Formula	Space group	Case	Method	Remark	Em (Cu_i, lowest-barrier path) [eV]
two-layer pseudowollastonite (monocalcium silicate)	#15	-	r2SCAN (on a learned potential's structures, which DFT didn't relax again where its forces were small, with any size correction from that potential's own relaxations)	-	0.73
tetragonal Hf₂ZrGeO₈	#121	-	r2SCAN (on a learned potential's structures, which DFT didn't relax again where its forces were small, with any size correction from that potential's own relaxations)	-	1.084
orthorhombic Rb₂VO₃ (rubidium vanadium oxide)	#63	-	r2SCAN+U (on a learned potential's structures, which DFT didn't relax again where its forces were small, with any size correction from that potential's own relaxations)	here with no correction for the supercell's size	0.453
triclinic Mg₄GeN₄	#2	ion: Cu, by: interstitial, directions: 1	r2SCAN (on a learned potential's structures, which DFT didn't relax again where its forces were small, with any size correction from that potential's own relaxations)	-	1.104